Calculated properties

## P-for-W substitution in amorphous Ta40W35Si25, mean of the per-site values
DFT-r2SCAN results
remark: a learned potential made the glass
Bader charge of P: -1.25 e
atoms-in-molecules (AIM) volume of P: 16.9 Å^3
atomic magnetic moment of P: 0 Bohr magnetons
distance from P to its nearest neighbor: 2.44 angstrom

## hafnium zirconate (HfZrO4) (Pc, no. 7), Sc incorporated on the Hf sublattice paired with H in an interstitial position, polar orthorhombic phase, Hf and Zr in alternate (001) planes, charge +1, spin 1/2, about C1 symmetry, nucleus: O with 2 Zr at 2.04 to 2.14 Å and 1 Hf at 2.15 Å, 2.77 Å from the atom with the most spin
DFT-HSE06 results
¹⁷O HFC principal value A_ii (lowest in magnitude): -0.53 MHz
intermediate-magnitude principal value of the ¹⁷O hyperfine tensor: -0.63 MHz
¹⁷O principal hyperfine coupling constant (largest in magnitude): -13.3 MHz
core spin-polarisation contribution to A_iso(¹⁷O): 3.35 MHz

## polar orthorhombic (Pca21) Hf0.75Zr0.25O2 with Ti on 6.25% of the cation sites, stress-free, one quasi-random Hf23Zr7Ti2O64 cell, uniform polarization reversal with the polar and spacer layers swapping roles
r²SCAN+rVV10 results
remark: not checked against measurements
energy of the switched state referenced to the as-built state, dopants staying on the same sites: -1.3 meV per formula unit
spontaneous polarization P_s (half the switched charge along c): 53.8 μC/cm2

## oxygen vacancy near the a-La2O3/a-SiO2 interface, 4.0 Å into a-La2O3 from interface 2, 4 La neighbors, E_F = E_VBM(a-La2O3), O2 molecule reference
DFT-r2SCAN results
remark: one site in one model; not checked against measurements
defect formation energy in charge state 0: 6.71 eV
defect formation energy in charge state -1: 10.23 eV